DFT results

Compound & Space group & System & Method & Computed band gap [eV] & measured \\
\hline
tausonite (SrTiO$_{3}$) & - & under biaxial strain of +2.4% in the (110) plane, other dimensions fixed & GGA-PBE & 1.73 & unstrained SrTiO3 (Pm-3m): band gap 3.22 eV \\
rhombohedral ScTaPd$_{2}$Ge$_{2}$ & R3m, no. 160 & - & GW (G0W0 from PBEsol) & 0.79 & - \\
tetragonal MgO & P4$_{2}$/mnm, no. 136 & cell parameters taken from ZnO & HSE & 5.13 & unstrained MgO (NaCl type, Fm-3m): band gap 8.0 eV \\
Zr3HfO8 & P-4m2 & +0.75% biaxial strain in the (001) plane & r²SCAN & 4.52 & - \\